Simulation summary

With rev-vdW-DF2, we obtain for the sublimation Ti2(C6H15NSi)2(NMe2)4(s) → Ti2(C6H15NSi)2(NMe2)4(g) (C6H15NSi has SMILES CC(C)(C)[Si](C)(C)[N-2]) (molecular crystal, space group P21/c, 2 formula units per primitive cell) (remark: this method missed its lab check on differences between like compounds; this functional's sublimation energies depend on the pseudopotentials) a ΔE_sub (static, no vibrations) of 149.7 kJ/mol, an enthalpy change on sublimation at 298 K of 146.6 kJ/mol, a cohesive energy of the crystal relative to unrelaxed molecules of 152.8 kJ/mol and a single-molecule energy change on optimisation in vacuo from the solid-state geometry of -3.2 kJ/mol.
Calculations on the sublimation Al2(C4H7O3)2(Me)4(s) → Al2(C4H7O3)2(Me)4(g) (C4H7O3 has SMILES COC(=O)C(C)[O-]) (molecular crystal, space group P21/c, 2 formula units per primitive cell, hypothetical packing copied from the Ga analogue) with r²SCAN-D4//rev-vdW-DF2 (remark: the same calculation in rev-vdW-DF2 missed its lab check on differences between like compounds) yield a ΔE_sub (static, no vibrations) of 139.5 kJ/mol, an enthalpy change on sublimation at 298 K of 132.6 kJ/mol and a dispersion component (D4) of the static energy of sublimation of 74.5 kJ/mol.
Calculations on solid Sn(PMe3)2Cl4 (molecular crystal, space group P21/c, 2 formula units per primitive cell) with rev-vdW-DF2 (remark: this method missed its lab check on differences between like compounds; this functional's sublimation energies depend on the pseudopotentials) yield a ΔE_sub (static, no vibrations) of 158.6 kJ/mol, an enthalpy change on sublimation at 298 K of 153.3 kJ/mol, a cohesive energy of the crystal relative to unrelaxed molecules of 165.2 kJ/mol and a single-molecule energy change on optimisation in vacuo from the solid-state geometry of -6.6 kJ/mol.
Calculations on the sublimation Zr2(NMe2)6I2(s) → Zr2(NMe2)6I2(g) (molecular crystal, space group P-1, 2 formula units per primitive cell) with r²SCAN+rVV10//rev-vdW-DF2 (remark: the same calculation in rev-vdW-DF2 missed its lab check on differences between like compounds) yield a ΔE_sub (static, no vibrations) of 167.9 kJ/mol and a molar enthalpy of sublimation at T = 298 K, taken as the electronic sublimation energy minus 2RT of 163.0 kJ/mol.
Calculations on the sublimation 1/2 In2(dmae)2(Me)4(s) → InC6H16NO(g) (molecular crystal, space group Pccn, 4 formula units per primitive cell) with PBE0-D4//rev-vdW-DF2 (remark: the same calculation in rev-vdW-DF2 missed its lab check on differences between like compounds) yield a ΔE_sub (static, no vibrations) of 128.5 kJ/mol and a molar enthalpy of sublimation at T = 298 K, taken as the electronic sublimation energy minus 2RT of 123.5 kJ/mol.
With rev-vdW-DF2, we obtain for the sublimation 1/2 Ga2(C7H10F6NO2)2(Me)4(s) → GaC9F6H16NO2(g) (C7H10F6NO2 has SMILES COCCNCC([O-])(C(F)(F)F)C(F)(F)F) (molecular crystal, space group P21/c, 2 formula units per primitive cell, hypothetical packing copied from the In analogue) (remark: this method missed its lab check on differences between like compounds; the molecule's bonds changed as the crystal relaxed, so its structure may be wrong; the molecule's bonding changes as it leaves the crystal; this functional's sublimation energies depend on the pseudopotentials) a ΔE_sub (static, no vibrations) of 111.3 kJ/mol and a molar enthalpy of sublimation at T = 298 K, taken as the electronic sublimation energy minus 2RT of 106.3 kJ/mol.
Calculations on solid Cr(CH2SiMe3)4 (CH2SiMe3 has SMILES C[Si](C)(C)[CH2-]) (molecular crystal, space group C2/c, 2 formula units per primitive cell, an ordered model of a disordered crystal) with rev-vdW-DF2 (remark: this method missed its lab check on differences between like compounds; this functional's sublimation energies depend on the pseudopotentials) yield a ΔE_sub (static, no vibrations) of 110.1 kJ/mol, a molar enthalpy of sublimation at T = 298 K, taken as the electronic sublimation energy minus 2RT of 105.1 kJ/mol, a cohesive energy of the crystal relative to unrelaxed molecules of 136.3 kJ/mol and a single-molecule energy change on optimisation in vacuo from the solid-state geometry of -26.2 kJ/mol.
With PBE0-D4//rev-vdW-DF2, we obtain for solid W(dmamp)2(NtBu)2 (molecular crystal, space group P-1, 2 formula units per primitive cell) (remark: the same calculation in rev-vdW-DF2 missed its lab check on differences between like compounds) a ΔE_sub (static, no vibrations) of 107.4 kJ/mol, an enthalpy change on sublimation at 298 K of 103.7 kJ/mol and a dispersion component (D4) of the static energy of sublimation of 128.7 kJ/mol.
With r²SCAN+rVV10//rev-vdW-DF2, we obtain for solid-state Ga(C6H15N)Br3 whose C6H15N unit is written CCN(CC)CC in SMILES (molecular crystal, space group Pna21, 4 formula units per primitive cell, hypothetical packing copied from the Al analogue, an ordered model of a disordered crystal) (remark: the same calculation in rev-vdW-DF2 missed its lab check on differences between like compounds) a ΔE_sub (static, no vibrations) of 117.4 kJ/mol and a molar enthalpy of sublimation at T = 298 K, taken as the electronic sublimation energy minus 2RT of 112.4 kJ/mol.
With r²SCAN+rVV10//rev-vdW-DF2, we obtain for the sublimation 1/3 Cu3(C5HF6N2)3(s) → CuC5F6HN2(g) (C5HF6N2 has SMILES FC(F)(F)c1cc(C(F)(F)F)[n-]n1) (molecular crystal, space group P-1, 2 formula units per primitive cell) (remark: the same calculation in rev-vdW-DF2 missed its lab check on differences between like compounds) a ΔE_sub (static, no vibrations) of 337.3 kJ/mol and an enthalpy change on sublimation at 298 K of 328.9 kJ/mol.
Calculations on the formation of RuC4O4(g) from 1/3 Ru3(CO)12(s) (molecular crystal, space group P21/c, 4 formula units per primitive cell) with r²SCAN+rVV10//rev-vdW-DF2 (remark: the same calculation in rev-vdW-DF2 missed its lab check on differences between like compounds) yield a ΔE_sub (static, no vibrations) of 177.8 kJ/mol and an enthalpy change on sublimation at 298 K of 171.5 kJ/mol.
Calculations on solid Ti(hmds)2Cl2 (molecular crystal, space group P212121, 4 formula units per primitive cell) with rev-vdW-DF2 (remark: this method missed its lab check on differences between like compounds; this functional's sublimation energies depend on the pseudopotentials) yield a ΔE_sub (static, no vibrations) of 121.5 kJ/mol, a molar enthalpy of sublimation at T = 298 K, taken as the electronic sublimation energy minus 2RT of 116.5 kJ/mol, a cohesive energy of the crystal relative to unrelaxed molecules of 127.8 kJ/mol and a single-molecule energy change on optimisation in vacuo from the solid-state geometry of -6.3 kJ/mol.
With r²SCAN-D4//rev-vdW-DF2, we obtain for solid Y(C5H5)3 (molecules joined by long bonds, space group P21/c, 8 formula units per primitive cell, hypothetical packing copied from the Ho analogue) (remark: the same calculation in rev-vdW-DF2 missed its lab check on differences between like compounds) a ΔE_sub (static, no vibrations) of 116.1 kJ/mol, a molar enthalpy of sublimation at T = 298 K, taken as the electronic sublimation energy minus 2RT of 111.1 kJ/mol and a dispersion component (D4) of the static energy of sublimation of 64.7 kJ/mol.
Calculations on the sublimation 1/2 Al2(dmae)2(Me)4(s) → AlC6H16NO(g) (molecular crystal, space group Pccn, 4 formula units per primitive cell, hypothetical packing copied from the In analogue) with r²SCAN+rVV10//rev-vdW-DF2 (remark: the same calculation in rev-vdW-DF2 missed its lab check on differences between like compounds) yield a ΔE_sub (static, no vibrations) of 140.1 kJ/mol and an enthalpy change on sublimation at 298 K of 134.2 kJ/mol.
Calculations on the sublimation 2 ZrCl4(s) → Zr2Cl8(g) (chain structure, space group P2/c, 2 formula units per primitive cell) with PBE0-D4//rev-vdW-DF2 (remark: the same calculation in rev-vdW-DF2 missed its lab check on differences between like compounds) yield a ΔE_sub (static, no vibrations) of 150.2 kJ/mol and an enthalpy change on sublimation at 298 K of 145.5 kJ/mol.
With PBE0-D4//rev-vdW-DF2, we obtain for the formation of MoCl5(g) from 1/2 Mo2Cl10(s) (molecular crystal, space group P-1, 1 formula unit per primitive cell) (remark: the same calculation in rev-vdW-DF2 missed its lab check on differences between like compounds; the crystal has an imaginary mode; the crystal's electronic state is unsure) a ΔE_sub (static, no vibrations) of 85.5 kJ/mol and an enthalpy change on sublimation at 298 K of 80.8 kJ/mol.